ZrRhPtIn [#216] by DFT (r2SCAN) → interband contribution to ε2 at 3 eV 19, interband contribution to ε2 at 5 eV 10
Hf4CoNi [#97] by DFT (r2SCAN) → shear modulus μ 31.4 GPa, Young's modulus 87.0 GPa, Poisson ratio (ν) 0.39, mass per unit volume 12.9 g cm⁻³, K 124 GPa, Ranganathan–Ostoja-Starzewski anisotropy index 1.9
SrCaYBiO6 [#2] by DFT (r2SCAN) → m*_DOS (electrons) 0.74 m0, CB effective density of states at 300 K 1.6e+19 per cm³, spacing of the two lowest CBs 0.06 eV, effective mass (holes) 4.2 m0, valence-band density-of-states effective mass 7.2 m0, NV (300 K) 4.8e+20 per cm³
LaPt3Al2 [#63] by DFT (r2SCAN) → spectral extent of optical hyperbolicity 0.00 eV, mean imaginary dielectric constant ε₂ due to interband transitions at wavelengths of 800 to 2500 nm 44
Sc3Zr4TaN8 [R-3m] by DFT (r2SCAN) → occupation n_2p per N atom 4.2, centroid of the occupied N 2p PDOS (EF = 0) -5.13 eV
CsTbP4O12 [#4] by DFT (r2SCAN) → shear modulus μ 31.0 GPa, Young's modulus 79.0 GPa, Poisson ratio (ν) 0.27, mass per unit volume 3.68 g cm⁻³, K 57.2 GPa, Ranganathan–Ostoja-Starzewski anisotropy index 0.30
La8Ge5Te [I-4] by DFT (r2SCAN) → formation enthalpy -1.07 eV/atom
Ra3Co2H12 [#164] by hybrid DFT (HSE06) → calculated band gap 4.14 eV